Simulation summary

[GGA-PBE] NiPd3Pt2Si3 (Amm2): electronic density of states near the Fermi level (within about 0.4 eV) = 0.221 states/eV per atom, energy of mixing ΔE_mix (reference states: Pd4Pt2Si3 and Ni4Pt2Si3, both in space group Amm2) = -18.87 meV atom⁻¹
[GGA-PBE] MnS (Fm-3m), Cr dopant on a Mn site, 25% Cr doping (remark: not the ground state): electronic density of states near the Fermi level (within about 0.4 eV) = 0.629 states/eV per atom, spin polarization around the Fermi energy = -4.95 %, net μ_spin per cell = 16.21 μ_B, largest atomic spin magnetic moment = 3.866 μ_B
[GGA-PBEsol] zinc-blende HgSe (F-43m), (110) surface, 10.9 Å film: surface energy per unit area = 0.21 J/m²
[DFT-LDA] (100)-oriented Co3Pd surface (Imm2), 3.9 Å thick film: magnetic moment = 1.47 μB per atom
[GGA-PBE] RuCoAl2 (Fm-3m), Mo dopant on a Ru site, on 1 of 8 sublattice sites: lattice constant a = 5.891 angstrom, ⟨d_NN⟩ (dopant site, 8-fold coordination) = 2.629 angstrom, change in average atomic volume = 1.110 %
[optB88-vdW] CdO (Fm-3m): speed of sound (longitudinal, polycrystalline) = 5.324 km/s, S-wave velocity of the polycrystalline material = 2.705 km/s, θ_D from the mean sound velocity = 381.4 K [measured: Debye temperature = 415 K (cubic)]
[GGA-PBEsol] rutile MgF2 (P4_2/mnm): lattice constant a = 4.626 angstrom, c = 3.055 angstrom [measured: a = 4.62, c = 3.05 Å (rutile)]
[GGA-PBEsol] PdNb2Se5S, sheet (remark: doubtful): work function φ = 5.31 eV
[GGA-PBEsol] Sc3B5As7P (Pm): heat of formation = -0.24 eV per atom
[PBE+D3(BJ)] ordered SnMoS3.5Se0.5 (P3m1), Re dopant on a Mo site (site 1 of 2), 25% Re doping: electronic density of states near the Fermi level (within about 0.4 eV) = 0.248 states/eV per atom
[PBE+D3(BJ)] LaScTe3 (P3m1): mean atomic volume = 37.8 Å3/atom
[PET-OMAD-S+D3(BJ) (machine-learned potential)] TlGaGe2Te2 (R3m), sheet, 2 monolayers: cleaving energy = 0.58 J/m²